DFT results

With PBEsol+DMFT, we obtain for Ba2WCuO6 (space group I4/mmm) (-1% biaxial strain in the (001) plane) a highest long-lived on-site d-electron moment in the paramagnetic (PM) phase of 0.883 Bohr magnetons and a max. instantaneous d moment of 0.957 Bohr magnetons. Calculations on orthorhombic La₂YMn₄Sn₄ (space group Immm) (at 2 GPa) with PBEsol+DMFT (remark: not the ground state) yield a highest long-lived on-site d-electron moment in the paramagnetic (PM) phase of 3.646 Bohr magnetons and a max. instantaneous d moment of 3.762 Bohr magnetons. Calculations on RuNi$_6$Pd$_2$ (space group Immm, No. 71) with PBEsol+DMFT yield a highest long-lived on-site d-electron moment in the paramagnetic (PM) phase of 0.589 Bohr magnetons, a max. instantaneous d moment of 1.643 Bohr magnetons and an effective mass enhancement of 1.996. With PBEsol+DMFT, we obtain for CoPd$_4$Ni$_2$Cu (space group P4mm, No. 99) (+2% biaxial strain parallel to (001)) a highest long-lived on-site d-electron moment in the paramagnetic (PM) phase of 1.877 Bohr magnetons and a max. instantaneous d moment of 1.995 Bohr magnetons. With PBEsol+DMFT, we obtain for FeGaAl (space group I4mm) (at 4 GPa) a highest long-lived on-site d-electron moment in the paramagnetic (PM) phase of 0.157 Bohr magnetons, a max. instantaneous d moment of 1.631 Bohr magnetons and an effective mass enhancement of 1.426. Calculations on BaCuNiF$_6$ (space group C2, No. 5) with PBEsol+DMFT yield a highest long-lived on-site d-electron moment in the paramagnetic (PM) phase of 1.927 Bohr magnetons and a max. instantaneous d moment of 1.945 Bohr magnetons. Calculations on W2Ru (space group P-3m1) with PBEsol+DMFT yield a highest long-lived on-site d-electron moment in the paramagnetic (PM) phase of 0.160 Bohr magnetons, a max. instantaneous d moment of 1.542 Bohr magnetons and an effective mass enhancement of 1.098. With PBEsol+DMFT, we obtain for B2 CoGa (space group Pm$\bar{3}$m, No. 221) (+2.4% axial strain in the [001] direction) a highest long-lived on-site d-electron moment in the paramagnetic (PM) phase of 0.222 Bohr magnetons, a max. instantaneous d moment of 1.373 Bohr magnetons and an effective mass enhancement of 1.532. With PBEsol+DMFT, we obtain for VPt (space group Pm-3m) (on the lattice of TiPt) a highest long-lived on-site d-electron moment in the paramagnetic (PM) phase of 1.891 Bohr magnetons, a max. instantaneous d moment of 2.531 Bohr magnetons and an effective mass enhancement of 2.859. With PBEsol+DMFT, we obtain for MnCoZn$_2$ (space group I4/mmm, No. 139) (P = 6 GPa) a highest long-lived on-site d-electron moment in the paramagnetic (PM) phase of 3.069 Bohr magnetons and a max. instantaneous d moment of 3.282 Bohr magnetons. With PBEsol+DMFT, we obtain for BaCoO$_2$ (space group Cmme, No. 67) (-0.75% biaxial strain parallel to (010)) a highest long-lived on-site d-electron moment in the paramagnetic (PM) phase of 2.861 Bohr magnetons and a max. instantaneous d moment of 2.890 Bohr magnetons. Calculations on gallium ferrite (space group P6$_3$/mmc, No. 194) with PBEsol+DMFT yield a highest long-lived on-site d-electron moment in the paramagnetic (PM) phase of 4.768 Bohr magnetons and a max. instantaneous d moment of 4.789 Bohr magnetons.